{"compound": "non-crystalline In–Ga–Zn oxide with [In]:[Ga]:[Zn] = 2:1:2", "system": "In atom (neighbours O at 2.05, 2.08, 2.09 and 2.09 Å; nearest metal Zn at 3.15 Å; 4.49 Å from the defect) at an O vacancy with one H 3.6 Å away (charge 0; as H on metal; the missing O was bonded to 1 In, 1 Ga and 1 Zn; the metals nearest to the vacant site are In at 1.9 Å, In at 2.0 Å, In at 2.1 Å, In at 3.3 Å and In at 3.8 Å)", "method": "LAK on r2SCAN geometries", "remark": "a learned potential made the glass; this form is never the stable one in HSE06", "s-orbital spin population in the atom's PAW sphere [electrons]": 0.003, "α minus β p-electron population in the atom's PAW sphere [electrons]": 0.002, "d contribution to the atomic spin moment inside the PAW sphere [electrons]": 0.001}
{"compound": "bare Pt(111)", "system": "ordered monolayer of the amine C8H19N (R-NH2 → RNH2*, R = octyl), 5 molecules per nm², 1 per cell", "method": "BEEF-vdW on rev-vdW-DF2 geometries", "remark": "not checked against measurements", "average reaction energy per adsorbate (uncoated surface and gas as reference, negative = favourable) [eV]": -0.93, "work function of the bare surface [eV]": 5.92}
{"compound": "Pd2Si (palladium silicide)", "space_group": "P-62m, no. 189", "system": "Fe2P-type structure, in shear on (01-10) along [0001], other stresses relaxed", "method": "r2SCAN", "remark": "past the first instability in r2SCAN", "relative volume change at 18.4% shear strain [%]": 3.2, "relative volume change at 19.2% shear strain [%]": 4.2, "relative volume change at 21% shear strain [%]": 5.4}
{"compound": "bare Ir(111)", "system": "band of the bend of IrH bonded to 9 Ir and Si (the lower in wavenumber of 2 such; one mode per cell) at the reacting site after the step SiH3* → SiH2* + H* (earlier: SiH4 dissociates at its bond to H), 1.0 nm² cell", "method": "PBEsol", "remark": "such values missed their lab check in r2SCAN+rVV10; one H had left the Si atom beforehand, which the equation doesn't show; the product may have lower forms", "harmonic frequency [1/cm]": 320}
{"compound": "α-quartz silica", "system": "substitutional Sn impurity at the Si site neighboring a substitutional S impurity at the O site, charge +3, spin 1/2, about C1 symmetry, nucleus: Sn with 3 O at 1.91 to 2.24 Å and 1 Si at 2.62 Å, part of the defect, 3.54 Å from the atom with the most spin", "method": "r2SCAN on HSE06 geometries", "Voronoi atomic spin population ρ [electrons]": 0.001}
{"compound": "step SiCH3* + H* → CH4* + Si* on the (110) facet of W", "method": "optB88-vdW//rev-vdW-DF2", "remark": "the same calculation in rev-vdW-DF2 missed its lab check; only an estimate, as no saddle converged", "ETS − EIS, with the reactants adsorbed separately as the initial state [eV]": 1.64}
{"compound": "α-alumina", "system": "substitutional C impurity at the Al site, charge -1, no free-carrier scattering, 1e20 defects/cm³, averaged over directions", "method": "HSE06 (partly with r2SCAN force constants) + T-matrix and Boltzmann transport", "remark": "the same calculation in r2SCAN missed its lab check on dopants that give free carriers; the defect's scattering is probably a little low", "lattice contribution to thermal conductivity at 300 K including boundary scattering with Lb = 20 nm [W/m-K]": 10.3, "lattice contribution to thermal conductivity at 300 K including boundary scattering with Lb = 100 nm [W/m-K]": 16.0, "lattice contribution to thermal conductivity at 300 K including boundary scattering with Lb = 1000 nm [W/m-K]": 23.4}
{"compound": "iodine transfer from adsorbed SiI2 to the Si-terminated (10-11) surface of hexagonal MoSi2 to form adsorbed SiI", "method": "RPBE//rev-vdW-DF2", "remark": "not checked against measurements; the surface itself rearranges", "reaction energy for separately adsorbed reactants and products [eV]": -0.61}
{"compound": "atomic Br on the H-terminated Si(111) surface, with every outermost Si atom capped by one H", "system": "coverage 0.87 per nm²", "method": "r2SCAN+rVV10", "shortest bond from adsorbate Br to surface Si [Å]": 2.30}
{"compound": "WC", "space_group": "P-6m2", "system": "free-standing 0.43 nm diameter [0001] nanowire, 4 atoms per repeat, as W2C2", "method": "r2SCAN", "remark": "not checked against measurements; partly reconstructed from the ideal cut; magnetic here, unlike the bulk, perhaps spuriously", "excess energy with respect to bulk at 0 K [eV per atom]": 2.634, "surface excess energy based on nominal area at 0 K [J/m2]": 4.37}
{"compound": "non-crystalline In–Ga–Zn oxide with [In]:[Ga]:[Zn] = 2:1:1", "system": "O atom (bonded to 1 In, 1 Ga and 1 Zn; to 1 In, 2 Ga and 1 Zn without the defect; 2.36 Å from the defect) at an O vacancy holding one H (charge -1; as H on metal; the missing O was bonded to 1 In and 2 Ga; nearest metals Ga at 1.9 Å, Ga at 2.0 Å, In at 2.3 Å, In at 3.0 Å and Zn at 3.5 Å)", "method": "HSE06 on r2SCAN geometries", "remark": "such values missed their lab check; a learned potential made the glass; it may ionize in a larger cell; metals trap two of the electrons, and in HSE06 such forms are almost never as stable as charge +1", "C_Q (e²qQ/h) of ¹⁷O [MHz]": 4.40}
{"compound": "first activated complex formed when an aqueous HF2⁻ ion breaks the scandium–nitrogen bond of the ScN model compound ScF2(H2O)-NHSc(OH)2(H2O)", "system": "3 further explicit waters, etchant at 1 mol/L, a path on which the metal first binds the new group; at this point: Sc-F forms", "method": "ωB97M-V/SMD//B3LYP-D4", "Wiberg bond order between the central Sc and the leaving N": 0.45, "IAO atomic charge at the Sc centre [e]": 1.47, "q_IAO(leaving N) [e]": -1.03, "forming-bond Sc–F Wiberg index": 0.10}
{"compound": "bare zinc-blende ZnS(110)", "system": "C atom (bonded to H and 2 C; one of 5 alike) of intact adsorbed aniline, coverage 0.82 per nm²", "method": "r2SCAN on r2SCAN+rVV10 geometries", "ground-state partial charge on C from Bader analysis [e]": 0.02, "final-state Bader charge of C, including the core-hole charge [e]": -1.25, "ΔN_Bader of the adsorbate (core-hole state minus ground state, overestimates charge transfer)": 0.15, "spread of initial-state C 1s binding-energy shifts over like sites (maximum minus minimum) [eV]": 0.23}
{"compound": "gaseous AlMe2(tBu)", "system": "name: (tert-butyl)dimethylaluminium", "method": "G0W0@ωB97X-D3(BJ)//ωB97X-D3(BJ)", "binding energy of occupied level 1 counted down from the HOMO, degenerate levels counted once [eV]": 8.9}
{"compound": "Al(NMe2)3 adsorbed on bare monoclinic ZrO2(-111)", "system": "coverage 0.75 per nm², intact", "method": "ωB97M-V//r2SCAN+rVV10", "remark": "not checked against measurements; counts from the monomer, though the vapour can be largely dimers", "Ead (negative values indicate attraction to the surface) [eV]": -4.23}
{"compound": "tetragonal (P42/nmc) HfO2 with Ho on 6.25% of the cation sites and compensating vacancies on 1.56% of the O sites", "system": "stress-free, one quasi-random Hf30Ho2O63 cell", "method": "r2SCAN", "remark": "not checked against measurements; the tetragonal cell has distorted in this method", "minimum pseudocubic lattice parameter [Å]": 5.083, "intermediate pseudo-cubic cell parameter [Å]": 5.093, "largest of the three pseudocubic cell lengths [Å]": 5.184}
{"compound": "Mo5Si3 (pentamolybdenum trisilicide)", "space_group": "I4/mcm, no. 140", "system": "W5Si3-type structure, in shear on (010) along [001], other stresses relaxed", "method": "RPBE", "true shear stress at a shear strain of 1.4% [GPa]": 1.44, "true shear stress at a shear strain of 3.5% [GPa]": 3.58, "true shear stress at a shear strain of 7% [GPa]": 6.98, "true shear stress at a shear strain of 10.5% [GPa]": 10.0, "true shear stress at a shear strain of 14% [GPa]": 12.6, "true shear stress at a shear strain of 17.5% [GPa]": 14.3}
{"compound": "a-InZnO (In:Zn = 1:3)", "system": "O atom (bonded to 2 In and 2 Zn; 2.56 Å from the defect) at interstitial H (charge -1; as a hydroxyl; nearest metals Zn at 2.5 Å, Zn at 2.6 Å, Zn at 2.7 Å, Zn at 2.7 Å and In at 2.9 Å)", "method": "r2SCAN", "remark": "not checked against measurements; a learned potential made the glass; it may ionize in a larger cell; metals trap two of the electrons, and in HSE06 such forms are almost never as stable as charge +1; includes a lasting rearrangement of the glass; without the cell's charged background, about 0.2 eV higher per unit of positive charge; with the core hole its sign may differ", "initial-state O 1s core-level binding energy shift relative to the O average in the defect-free film [eV]": -0.32, "change in the atom's initial-state O 1s binding energy on introducing the defect [eV]": -0.03}
{"compound": "diamond-cubic Ge", "space_group": "Fd-3m", "system": "S on Ge's site next to S on Ge's site, at the measured lattice, charge +2, D3d symmetry, local vibrational mode: the 2nd highest of 2, 2-fold degenerate", "method": "r2SCAN", "proportion of the vibrational mode's kinetic energy carried by the other atom of the defect's S pair": 0.24, "KE(S)/KE(mode) for one of the defect's two S atoms": 0.20, "kinetic energy fraction of the mode localised on the largest contributor of the 6 Ge neighbours at 2.38 Å from the defect S": 0.05, "2nd largest fractional contribution to the mode kinetic energy among the 6 Ge neighbours 2.38 Å away from the S of the defect": 0.05, "kinetic energy fraction of the mode localised on the 3rd largest contributor of the 6 Ge neighbours at 2.38 Å from the defect S": 0.05, "4th largest fractional contribution to the mode kinetic energy among the 6 Ge neighbours 2.38 Å away from the S of the defect": 0.04}
{"compound": "cubic boron arsenide", "space_group": "F-43m, no. 216", "system": "H interstitial, charge +1, Cs symmetry, local vibrational mode: the highest of 3, an asymmetric B-H-As stretch", "method": "r2SCAN", "proportion of the vibrational mode's kinetic energy localised on the hydrogen of the defect": 0.98, "kinetic energy fraction of the mode localized on a B neighbor at 1.26 Å from the defect H": 0.02, "vibration angle of the defect's H atom from a ⟨111⟩ direction [deg]": 6}
{"compound": "C2H2 on Co/Si-terminated CoSi2(110)", "method": "optB88-vdW//rev-vdW-DF2", "remark": "the same calculation in rev-vdW-DF2 missed its lab check on binding energies", "adsorption free energy in the harmonic approximation at 200 °C and 10 Pa [eV]": -1.25, "adsorption free energy in the harmonic approximation at 300 °C and 10 Pa [eV]": -0.98, "adsorption free energy in the harmonic approximation at 400 °C and 10 Pa [eV]": -0.72}
{"compound": "Si0.5Ge0.5(100) surface with OH bound to the Si atom and H to the Ge atom of each dimer, on alternating sides of the row", "system": "Si atom (in Cl3Si; bonded to 3 Cl, and to O of the surface) of reacted SiHCl3 (split into Cl3HOSi (with OH from the slab, with no bond to the surface) and H (on Si)), coverage 0.82 per nm²", "method": "r2SCAN on r2SCAN+rVV10 geometries", "remark": "one random arrangement of the alloy; other products may be lower", "ground-state partial charge on Si from Bader analysis [e]": 2.99, "final-state Bader charge of Si, including the core-hole charge [e]": 2.67, "ΔN_Bader of the adsorbate (core-hole state minus ground state, overestimates charge transfer)": 0.24}
{"compound": "cyclopentadienyl complex Al(N(CH3)2)2Cp adsorbed on the Al-terminated (10-11) surface of Ni2Al3", "method": "rev-vdW-DF2", "remark": "this method missed its lab check on binding energies; an adsorbate's ring lies on the surface, and has nearly left its metal", "adsorption free energy in the harmonic approximation at 200 °C and 10 Pa [eV]": -1.59, "adsorption free energy in the harmonic approximation at 300 °C and 10 Pa [eV]": -1.22, "adsorption free energy in the harmonic approximation at 400 °C and 10 Pa [eV]": -0.85}
{"compound": "GaN(10-10) (initially clean) + 1.0 HBr(ads) per nm²", "system": "0.99 nm² cell", "method": "r2SCAN+rVV10", "mean net atomic charge (Bader) of added Br with 1 Ga neighbours [e]": -0.58, "d_Br-Ga (avg.), added Br bound to 1 Ga [Å]": 2.314}